| Formula | Symmetry | System | Theory | Result |
|---|---|---|---|---|
| La6Co2Pd | P-31c | - | HSE06 hybrid DFT | density of states within about 0.4 eV of the Fermi level 0.821 states/eV per atom |
| Sc3Hf2TaIr6 | Cmmm | - | LDA+SOC | density of states within about 0.4 eV of the Fermi level 0.620 states/eV per atom |
| Cu2SnSeTe2 | Cmc21 | on the lattice of Cu2GeSeTe2 | DFT-LDA | density of states within about 0.4 eV of the Fermi level 0.299 states/eV per atom |
| Ti2NbAl9 | C2/m | +3% biaxial strain in the (001) plane, other dimensions held | DFT-LDA | density of states within about 0.4 eV of the Fermi level 0.377 states/eV per atom |
| Pd4In3 | R-3 | +0.75% uniaxial strain along [1-100] | HSE12s | density of states within about 0.4 eV of the Fermi level 0.283 states/eV per atom |
| C6H10Te6 | C2 | at 6 GPa | rVV10 | density of states within about 0.4 eV of the Fermi level 0.186 states/eV per atom |
| MnAl12 | Im-3 | +1.5% uniaxial strain along [111] | LAK | density of states within about 0.4 eV of the Fermi level 0.262 states/eV per atom |
| USn3 | P4/mmm | +3% biaxial strain in the (110) plane | DFT (PBEsol) | density of states within about 0.4 eV of the Fermi level 1.698 states/eV per atom; energy relative to the unstrained cell 20.92 meV/atom; mean in-plane stress, positive in tension 4.413 GPa |
| SrNiPdInSi | Pma2 | - | r2SCAN meta-GGA | density of states within about 0.4 eV of the Fermi level 0.551 states/eV per atom |
| Sn2Ta2SSe7 | P3m1 | -0.8% biaxial strain in the (0001) plane | rev-vdW-DF2 | density of states within about 0.4 eV of the Fermi level 0.359 states/eV per atom; energy relative to the unstrained cell 1.418 meV/atom; mean in-plane stress, positive in tension -1.194 GPa |
| NiSe2 | Pbca | on the lattice of PdSe2 | DFT (PBEsol) | density of states within about 0.4 eV of the Fermi level 0.743 states/eV per atom; shear modulus (Hill average) 15.31 GPa; Young's modulus (Hill average) 41.29 GPa; Poisson's ratio (Hill average) 0.349; longitudinal speed of sound in a polycrystal 3.263 km/s; transverse speed of sound in a polycrystal 1.573 km/s |
| Ta2Sn2S7Se | P3m1 | - | rVV10 | density of states within about 0.4 eV of the Fermi level 0.349 states/eV per atom; shear modulus (Hill average) 24.04 GPa; Young's modulus (Hill average) 60.39 GPa; elastic constant C11 129.5 GPa; elastic constant C12 36.10 GPa; elastic constant C13 14.84 GPa |
| Sr3Ca3Sn10 | C2 | - | r²SCAN+SOC | density of states within about 0.4 eV of the Fermi level 0.373 states/eV per atom |
| Cu3Ta13 | Amm2 | - | TM | density of states within about 0.4 eV of the Fermi level 0.909 states/eV per atom |
| V2MoS6 | P-1 | - | HSE06 hybrid DFT | density of states within about 0.4 eV of the Fermi level 0.133 states/eV per atom; spin polarisation near the Fermi level 21.61 %; largest spin moment on one atom 1.329 μB |
| VCu2 | Cmcm | - | mBEEF | density of states within about 0.4 eV of the Fermi level 0.763 states/eV per atom |